Calculated properties

According to DFT-PBEsol, SnPbGe3Si3 [Pm] (+0.8% biaxial strain in the (001) plane) has a computed energy gap of 0.00 eV.